DFT results

Within DFT (r2SCAN), NaLi2AcBi2 [P-3m1] is found to have a hole conductivity effective mass (directional harmonic mean) of 0.209 mₑ.

Within SevenNet-0 (machine-learned potential), LiAuH2 [R-3m] is found to have a lowest optical-branch frequency at the BZ center (negative for an imaginary mode) of 144.7 cm^-1.

Within PET-MAD-S 1.6 (machine-learned potential), Au2CdSiSe4 [I-42m] is found to have a lowest optical-branch frequency at the BZ center (negative for an imaginary mode) of -39.06 cm^-1.

Within DFT (r2SCAN), K2PdS2 [Cmc21] (remark: doubtful) is found to have a hole conductivity effective mass (directional harmonic mean) of 1.577 mₑ.

Within MGGAC, Ba2BiNbO6 [C2/m] is found to have an electron effective mass of 0.54 mₑ.

C4H6N6O3 [C2/c] (at 1 GPa) was studied in HSE06+D3, where its calculated E_g (direct) equals 3.462 eV.

beta-W-type Nb3In (-2% biaxial strain in the (001) plane) was studied in DFT (r2SCAN), where its density equals 8.905 g cm⁻³, its average nearest-neighbor distance equals 2.665 Å, its shortest In nearest-neighbour distance equals 2.928 Å, its distance from In to its farthest first-shell neighbor equals 2.989 Å and its lattice strain Δd/d_0 of the (001) planes equals 2.224 %.

AgInSiSe4 [I-4] was studied in DFT (PBEsol), where its c13 equals 26.92 GPa, its c33 equals 49.35 GPa, its c44 equals 24.59 GPa, its Poisson's ratio (Voigt–Reuss–Hill average) equals 0.268, its isotropic aggregate V_P equals 3.355 km s⁻¹ and its transverse wave speed c_T in a polycrystalline solid equals 1.888 km s⁻¹.